ordered AlTe0.5S0.5, 2D sheet by r2SCAN (remark: doubtful) -> electron affinity 3.7 eV